Computed values

molybdenum boride MoB (Cmcm), at the lattice parameters of NbB by DFT-PBEsol → mean density of states in a window of roughly ±0.2 eV centred on EF 0.527 states/eV per atom, mean Fermi velocity ⟨vF⟩ 5.091 10⁵ m/s, ħω_p (directional average) 6.162 eV, orientation-averaged ρλ product 7.569 10⁻¹⁶ Ω m²